DFT results

Q: What does DFT-HSE06 give for the (112̄0) facet of rhombohedral Zn₅S₂SeTe₂ (R3m) (8.1 Å slab)?
A: The ionization potential is 6.0 eV.

Q: What does DFT-PBEsol give for the (112̄0) facet of rhombohedral InAl₃As₂Sb₂ (R3m) (8.5 Å slab)?
A: The ionization potential is 5.0 eV.

Task: estimate the DFT-PBEsol result for a (100) film of RbMgAgTe2 (about 9 Å thick).
Answer: ionization potential 4.3 eV

Task: estimate the MS0 result for the (112̄0) facet of rhombohedral B₅P₂AsSb₂ (R3m) (6.9 Å slab).
Answer: ionization potential 5.3 eV

Q: What does HSE06+D3(BJ) give for a sheet of monoclinic ordered SnS₀.₂₅Se₁.₇₅ (Cm) (layer count 1) (remark: doubtful)?
A: The ionization potential is 6.5 eV.

Q: What does HSE12 give for the (112̄0) facet of rhombohedral magnesium hexafluorostannate (MgSnF₆) (R3̄) (10.6 Å slab)?
A: The ionization potential is 11.7 eV.

Task: estimate the DFT (LDA) result for the (112̄0) facet of rhombohedral InGaAl₃P₅ (R3m) (7.8 Å slab).
Answer: ionization potential 5.6 eV

Q: What does WC give for the (100) facet of orthorhombic CdHg₂S₃ (Imm2) (4.1 Å slab)?
A: The ionization potential is 5.7 eV.

Task: estimate the r2SCAN+SOC result for the (11-20) surface of NaLuSe2 (R-3m) (4.0 Å film).
Answer: ionization potential 5.8 eV

Q: What does DFT-PBEsol give for the (100) facet of tetragonal ordered InP₀.₈As₀.₂ (I4̄) (18.7 Å slab)?
A: The ionization potential is 4.7 eV.

Task: estimate the DFT-r2SCAN result for the (001) facet of monoclinic ordered PbS₀.₂₅Se₀.₇₅ (P2₁/m) (12.1 Å slab).
Answer: ionization potential 4.6 eV

Task: estimate the HISS result for the (010) facet of orthorhombic BaCaCdAs₂ (Cmc2₁) (8.8 Å slab).
Answer: ionization potential 2.8 eV

Task: estimate the DFT-PBEsol result for the (100) surface of AlZrTaO6 (P42nm) (4.7 Å film).
Answer: ionization potential 7.6 eV

Q: What does r2SCAN+D3(BJ)-ATM give for the (010) facet of monoclinic Ca₂AlBiO₆ (P2₁/c) (8.4 Å slab)?
A: The ionization potential is 6.1 eV.

Q: What does r2SCAN+D3(BJ)-ATM give for the (101̄0) facet of rhombohedral LiSnS₂ (R3̄m) (4.3 Å slab) (remark: doubtful: a label or description may not fit the structure that was computed)?
A: The ionization potential is 5.8 eV.

Q: What does r2SCAN+rVV10 give for a sheet of rhombohedral Cu₂SnCl₆ (R3̄) (N = 2 layers)?
A: The ionization potential is 6.0 eV.